Ga2PAs (P3m1), +3.38% shear strain between [11-20] and [1-100]; vdW-DF3-opt2; calculated smallest direct gap: 0.613 eV [experiment: GaP0.5As0.5 (alloy, F-43m): smallest direct gap 2.04 eV (polycrystal, 1e+17 carriers per cm³, 300 K, electroreflectance)]
SiC (P42/mnm), +1.6% biaxial strain in the (001) plane; r2SCANh; calculated smallest direct gap: 4.105 eV [experiment: unstrained SiC (cubic, F-43m): smallest direct gap 6.0 eV (300 K)]
tetragonal WO3 (P4/ncc), +3% uniaxial strain along [110]; EV93; calculated smallest direct gap: 0.813 eV [experiment: unstrained WO3 (P21/c): smallest direct gap 3.5 eV (direct optical gap, photoelectrochemical)]
Al2In2PAsSb2 (Fmm2), +1% uniaxial strain along [100]; HSEsol; calculated smallest direct gap: 0.976 eV; energy relative to the unstrained cell: 0.754 meV/atom; uniaxial stress, positive in tension: 0.882 GPa